DFT results

DFT-HSE06 predicts that the near-interfacial S_Si defect with H incorporated in Si₄O₅N₂-on-Si(001) (2.9 Å from interface 1 on the Si side) (remark: one site in one model; not checked against measurements) has an Eb(H) at constant q = +1 (vs. free H atom, Eb > 0 means bound) of 2.95 eV, an Eb(H) at constant q = 0 (vs. free H atom, Eb > 0 means bound) of 2.77 eV, a binding energy Eb with respect to a free H atom (EF at the Si VBM, Eb > 0 if bound) of 2.69 eV, a binding energy referenced to a single H atom in vacuum (Fermi level midway between the Si VBM and CBM, positive for exothermic binding) of 2.95 eV and a binding energy relative to an isolated H atom with the Fermi level at the Si conduction band minimum (positive = bound) of 2.77 eV.
HSE06+D3(BJ) gives a near-interfacial O-DB (backed by 2 Hf, H added) in the amorphous HfO₂/1L-WS₂ stack (1.2 Å deep in a-HfO₂, measured from interface 2) (remark: one site in one model; the defect moves or rebonds away from this site; a lower structure may be missing; not checked against measurements) an energy released on binding a free H atom, Fermi level at the valence band maximum of monolayer WS₂ of 4.61 eV.
HISS predicts that (V_O + H) near the interface of polar-oriented GaN with overlying SiO₂ (amorphous SiO₂ on GaN(0001) (Ga face), interface no. 1, 1.2 Å from the interface into the SiO₂) (remark: one site in one model; includes a wider rearrangement of the stack; not checked against measurements) has an Eb(H) at constant q = +1 (vs. free H atom, Eb > 0 means bound) of 3.57 eV and an E_bind(H) (isolated-atom reference, exothermic positive, EF = E_CBM of GaN) of 3.41 eV.
DFT-r2SCAN predicts that a Ga vacancy decorated with H near the interface of an Al₂O₃ overlayer on GaN(0001) (3.4 Å inside GaN from interface 1, Al₂O₃/GaN on the (0001) Ga face) (remark: one site in one model; not checked against measurements) has an Eb(H) at constant q = 0 (vs. free H atom, Eb > 0 means bound) of 4.77 eV, an Eb(H) at constant q = -1 (vs. free H atom, Eb > 0 means bound) of 4.96 eV, an Eb(H) at constant q = -2 (vs. free H atom, Eb > 0 means bound) of 4.96 eV and an E_bind(H) (isolated-atom reference, exothermic positive, EF = E_CBM of GaN) of 3.77 eV.
DFT-r2SCAN predicts that an N dangling bond plus added H (two Si back-bonds) near the Si₃N₄/GaN polar-face interfaces (amorphous Si₃N₄ on GaN(000-1) (N face), interface no. 2, 1.8 Å from the interface into the Si₃N₄) (remark: one site in one model; a lower structure may be missing; a form with H as a separate proton is probably lower; not checked against measurements) has an Eb(H) at constant q = 0 (vs. free H atom, Eb > 0 means bound) of 4.66 eV and a binding energy relative to an isolated H atom (positive if bound) with the Fermi level at the valence band maximum of GaN of 4.66 eV.
DFT-r2SCAN gives an N vacancy with added H near the interface of Si3N4 on Si(001) (0.3 Å into the amorphous Si3N4 from interface 1) (remark: one site in one model; the defect moves or rebonds away from this site; includes a wider rearrangement of the stack; its depth differs with its charge; not checked against measurements) a binding energy relative to an isolated H atom with the Fermi level at the Si conduction band minimum (positive = bound) of 1.79 eV.
DFT-HSE06 gives O vacancy with added H near the amorphous Al₂O₃/amorphous SiO₂ interface (1.2 Å deep in a-Al₂O₃, measured from interface 2) (remark: one site in one model; a lower structure may be missing; the passivant doesn't stay bonded at the defect; includes a wider rearrangement of the stack; not checked against measurements) an Eb(H) at constant q = +2 (vs. free H atom, Eb > 0 means bound) of 1.39 eV.
HISS gives O vacancy with added H near the amorphous Al₂O₃/amorphous InGaZnO₄ interface (2.5 Å deep in a-InGaZnO₄, measured from interface 2) (remark: one site in one model; the defect moves or rebonds away from this site; a lower state of another sort isn't counted; a lower structure may be missing; the passivant doesn't stay bonded at the defect; includes a wider rearrangement of the stack; not checked against measurements) a binding energy of H relative to a free H atom (positive if bound), Fermi level at the VBM of amorphous InGaZnO₄ of 5.56 eV and a binding energy of H relative to a free H atom (positive if bound), Fermi level at midgap of amorphous InGaZnO₄ of 3.78 eV.